Calculated properties

r2SCAN+rVV10 run on a-C60Si31H9 (ρ = 2.423 g/cm³) (remark: a learned potential made the glass) finished: pressure = -0.7 GPa